[r²SCAN on r²SCAN+rVV10 geometries] a free-standing (011) film of 8 cation layers cut from polar orthorhombic (Pca21) HfO2, polar axis c, with 4 H2O taken up on each face and 1 × (H⁺ taken off on the positive face and H⁺ added on the negative face) per 37 Å² cell (remark: not checked against measurements; some molecules are loosely bound and turn easily; sensitive to the arrangement of H): vacuum level offset ΔE_vac (positive polar face minus negative polar face) = 0.79 eV
[r²SCAN+rVV10] substrate-free Hf0.5Zr0.5O2 film with a thickness of 4 cation layers, cut parallel to the (111) plane of the polar Pca21 crystal, c as the polar axis, Hf layers alternating with Zr layers, 45 Å² surface cell with 4 H2O added to each side and 1 H⁺ removed from the positive side and placed on the negative side (remark: not checked against measurements; some molecules are loosely bound and turn easily; sensitive to the arrangement of H): vacuum level offset ΔE_vac (positive polar face minus negative polar face) = 0.95 eV, change in ionization potential relative to the bare film (from the bulk VBM, averaged over both surfaces) = -1.50 eV
[LDA on r²SCAN+rVV10 geometries] a free-standing (001) film of 6 cation layers cut from polar orthorhombic (Pca21) ZrO2, polar axis c, with 1 HCl taken up on each face per 27 Å² cell, faces named by its polarization as cut (remark: not checked against measurements; the film left that phase as it relaxed, and what it became depends on the search; sensitive to the arrangement of H): vacuum level offset ΔE_vac (positive polar face minus negative polar face) = 0.83 eV
[LDA on r²SCAN+rVV10 geometries] free-standing wurtzite (P6_3mc) ZnO(0001) slab with 6 cation layers, cell: 2×2, cell area: 36 Å², adsorbates per cell: 1 × (Cl⁻ on positive face + H⁺ on negative face) (remark: not checked against measurements; unsure, as the film's gap is nearly or fully closed in r2SCAN+rVV10; sensitive to the arrangement of H): vacuum level offset ΔE_vac (positive polar face minus negative polar face) = -1.59 eV